With r2SCANh, we obtain for Ti12Sn3SiO32 (C2, No. 5) a formation enthalpy of -3.02 eV per atom. Calculations on Mg16S15I (I-43m, No. 217) with r2SCANh yield a formation enthalpy of -1.56 eV per atom. Calculations on Zn2AuAlS4 (I-42m, No. 121) with PBEsol yield a formation enthalpy of -0.71 eV per atom. With r2SCANh, we obtain for Ca6SnO8 (Fm-3m, No. 225) a formation enthalpy of -2.98 eV per atom. Calculations on ZrNiGe2 (Cmcm) with r2SCAN yield a formation enthalpy of -0.48 eV per atom. Calculations on MgScAlO4 (R3m) with r2SCAN yield a formation enthalpy of -3.38 eV per atom. With r2SCAN, we obtain for Pb24O47F (Pm, No. 6) (ISPIN = 1) a formation enthalpy of -0.94 eV per atom. With r2SCAN, we obtain for Sr(N3)Cl (P21/m) a formation enthalpy of -1.03 eV per atom. With HSE06, we obtain for CuIn5Te8 (C2) a formation enthalpy of -0.44 eV per atom. With r2SCAN+rVV10, we obtain for Ba3SeO6 (R-3) a formation enthalpy of -2.31 eV per atom. With r2SCAN, we obtain for YZr2S3 (Immm, No. 71) a formation enthalpy of -1.79 eV per atom. With r2SCAN+U, we obtain for Na2Cu5Si4O14 (P-1, No. 2) a formation enthalpy of -2.07 eV per atom. Calculations on Pb15Tm8GeSb8O48 (P1) with r2SCANh yield a formation enthalpy of -2.08 eV per atom. With r2SCAN, we obtain for CaNi2Sn (P63/mmc) a formation enthalpy of -0.33 eV per atom. Calculations on half-Heusler ZrNiSn (F-43m) with r2SCANh yield a formation enthalpy of -0.80 eV per atom. With r2SCAN, we obtain for GeSiTe3 (P-31m) a formation enthalpy of -0.06 eV per atom. Calculations on strontium orthosilicate (Pnma, No. 62) with r2SCAN yield a formation enthalpy of -3.24 eV per atom. Experiment gives it a formation enthalpy of -2305 kJ/mol (orthorhombic, 298 K). Calculations on Ta5NbC6 (C2/m, No. 12) with PBEsol yield a formation enthalpy of -0.67 eV per atom. Calculations on InNbF6 (Fm-3m, No. 225) with HSE06 yield a formation enthalpy of -2.94 eV per atom. Calculations on Ca2Pt6Ge (C2/m) with r2SCAN yield a formation enthalpy of -0.82 eV per atom. With r2SCAN, we obtain for Cu7Si2 (P-3m1, No. 164) a formation enthalpy of -0.02 eV per atom. Calculations on Bi7Zn16AlV8O48 (P1, No. 1) with r2SCAN yield a formation enthalpy of -1.96 eV per atom. With r2SCAN+rVV10, we obtain for CaIrSn (Pnma) a formation enthalpy of -0.64 eV per atom. With r2SCAN, we obtain for In2S3 (R-3c) a formation enthalpy of -0.75 eV per atom. In experiments on In2S3 (I41/amd), the formation enthalpy is -82.8 kcal/mol (Knudsen mass spectrometry).